DFT results

We ran r²SCAN on a Zn atom (bonded to 5 O; 3.54 Å from the defect) at interstitial H (charge -1; as H on metal; nearest metals Zn at 1.6 Å, Zn at 1.7 Å, Zn at 2.3 Å, Zn at 2.5 Å and Ga at 2.9 Å) in gallium zinc oxide (amorphous, 1 Ga per 2 Zn) (remark: not checked against measurements; a learned potential made the glass; usually not the lowest form at this charge; without the cell's charged background, about 0.2 eV higher per unit of positive charge; with the core hole its sign may differ) and found that its initial-state zinc 1s core-electron binding energy minus its mean value in the film without defects is -0.13 eV and its initial-state ΔBE(Zn 1s) vs. the same atom without the defect is -0.14 eV.
We ran r²SCAN on a Zn atom (bonded to 4 O; 3.92 Å from the defect) at interstitial H (charge -1; as H on metal; nearest metals Zn at 1.6 Å, Zn at 1.8 Å, Ga at 2.9 Å, Zn at 3.2 Å and Zn at 3.3 Å) in amorphous Ga-Zn oxide (Ga:Zn = 1:1) (remark: not checked against measurements; a learned potential made the glass; usually not the lowest form at this charge; without the cell's charged background, about 0.2 eV higher per unit of positive charge; with the core hole its sign may differ) and found that its initial-state zinc 1s core-electron binding energy minus its mean value in the film without defects is -0.06 eV and its initial-state ΔBE(Zn 1s) vs. the same atom without the defect is -0.10 eV.
We ran r²SCAN on a Zn atom (bonded to 4 O; 3.81 Å from the defect) at an O vacancy holding two H (charge 0; as two H on metals; the missing O was bonded to 4 Zn; nearest metals Zn at 2.0 Å, Zn at 2.1 Å, Zn at 2.4 Å, Zn at 2.8 Å and Zn at 2.9 Å) in gallium zinc oxide (amorphous, 1 Ga per 5 Zn) (remark: not checked against measurements; a learned potential made the glass; includes a lasting rearrangement of the glass; with the core hole its sign may differ) and found that its initial-state zinc 1s core-electron binding energy minus its mean value in the film without defects is -0.01 eV and its initial-state ΔBE(Zn 1s) vs. the same atom without the defect is -0.32 eV.
We ran r²SCAN on a Zn atom (bonded to 4 O; 3.79 Å from the defect) at an O vacancy holding one H (charge -1; as H on metal; the missing O was bonded to 1 In, 1 Ga and 1 Zn; nearest metals Ga at 1.7 Å, In at 2.2 Å, Zn at 2.4 Å, Zn at 3.1 Å and Zn at 3.2 Å) in amorphous In-Ga-Zn oxide (In:Ga:Zn = 1:1:2) (remark: not checked against measurements; a learned potential made the glass; it may ionize in a larger cell; metals trap two of the electrons, and in HSE06 such forms are almost never as stable as charge +1; without the cell's charged background, about 0.2 eV higher per unit of positive charge; with the core hole its sign may differ) and found that its initial-state zinc 1s core-electron binding energy minus its mean value in the film without defects is -0.04 eV and its initial-state ΔBE(Zn 1s) vs. the same atom without the defect is 0.00 eV.
We ran r²SCAN on a Zn atom (neighbours O at 1.92, 1.97, 2.20 and 2.48 Å; H at 1.66 Å; nearest metal Zn at 2.75 Å; 1.66 Å from the defect) at an O vacancy holding one H (charge +1; as H on metal; the missing O was bonded to 5 Zn; nearest metals Zn at 1.9 Å, Zn at 2.0 Å, Zn at 2.1 Å, Zn at 2.4 Å and Zn at 2.5 Å) in indium zinc oxide (amorphous, 1 In per 2 Zn) (remark: not checked against measurements; a learned potential made the glass; without the cell's charged background, about 0.2 eV higher per unit of positive charge; with the core hole its sign may differ) and found that its initial-state zinc 1s core-electron binding energy minus its mean value in the film without defects is 0.56 eV and its initial-state ΔBE(Zn 1s) vs. the same atom without the defect is -0.20 eV.
We ran r²SCAN on a Zn atom (bonded to 5 O; 2.06 Å from the defect) at an O vacancy (charge +2; the missing O was bonded to 1 In and 3 Zn; nearest metals Zn at 1.9 Å, Zn at 2.1 Å, In at 2.5 Å, Zn at 2.6 Å and Zn at 3.1 Å) in amorphous indium gallium zinc oxide with an atomic ratio of In:Ga:Zn = 2:1:3 (remark: not checked against measurements; a learned potential made the glass; without the cell's charged background, about 0.2 eV higher per unit of positive charge; with the core hole its sign may differ) and found that its initial-state zinc 1s core-electron binding energy minus its mean value in the film without defects is -0.25 eV and its initial-state ΔBE(Zn 1s) vs. the same atom without the defect is 0.29 eV.
When a Zn atom (bonded to 6 O; 2.90 Å from the defect) at interstitial H (charge +1; as a hydroxyl; nearest metals Zn at 2.5 Å, Zn at 2.5 Å, Zn at 2.5 Å, In at 2.7 Å and In at 2.8 Å) in amorphous In-Zn oxide (In:Zn = 1:1) is calculated with r²SCAN (remark: not checked against measurements; a learned potential made the glass; includes a lasting rearrangement of the glass; without the cell's charged background, about 0.2 eV higher per unit of positive charge; with the core hole its sign may differ), the initial-state zinc 1s core-electron binding energy minus its mean value in the film without defects is -0.23 eV and the initial-state ΔBE(Zn 1s) vs. the same atom without the defect is 0.26 eV.
When a Zn atom (bonded to 4 O; 3.10 Å from the defect) at interstitial H (charge -1; as H on metal; nearest metals Zn at 1.6 Å, Zn at 1.8 Å, Ga at 2.5 Å, Zn at 3.1 Å and In at 3.2 Å) in amorphous indium gallium zinc oxide with an atomic ratio of In:Ga:Zn = 1:3:6 is calculated with r²SCAN (remark: not checked against measurements; a learned potential made the glass; usually not the lowest form at this charge; without the cell's charged background, about 0.2 eV higher per unit of positive charge; with the core hole its sign may differ), the initial-state zinc 1s core-electron binding energy minus its mean value in the film without defects is -0.10 eV and the initial-state ΔBE(Zn 1s) vs. the same atom without the defect is 0.14 eV.
When a Zn atom (bonded to 4 O; to 5 O without the defect; 3.60 Å from the defect) at an O vacancy (charge 0; the missing O was bonded to 2 In and 2 Zn; nearest metals In at 1.9 Å, In at 1.9 Å, Zn at 2.2 Å, Zn at 2.3 Å and Ga at 3.4 Å) in a-InGaZnO₄ model prepared by cooling at 3 K/ps is calculated with r²SCAN (remark: not checked against measurements; a learned potential made the glass; with the core hole its sign may differ), the initial-state zinc 1s core-electron binding energy minus its mean value in the film without defects is 0.26 eV and the initial-state ΔBE(Zn 1s) vs. the same atom without the defect is 0.41 eV.
When a Zn atom (bonded to 4 O; 2.44 Å from the defect) at interstitial H (charge +1; as a hydroxyl; nearest metals Ga at 2.4 Å, Zn at 2.4 Å, Ga at 2.9 Å, Zn at 3.0 Å and In at 3.3 Å) in amorphous indium gallium zinc oxide with an atomic ratio of In:Ga:Zn = 2:1:2 is calculated with r²SCAN (remark: not checked against measurements; a learned potential made the glass; without the cell's charged background, about 0.2 eV higher per unit of positive charge; with the core hole its sign may differ), the initial-state zinc 1s core-electron binding energy minus its mean value in the film without defects is -0.06 eV and the initial-state ΔBE(Zn 1s) vs. the same atom without the defect is -0.13 eV.